Calculated properties

- SrCdSbBr (space group C2/m): HSE06 computed band gap 1.1 eV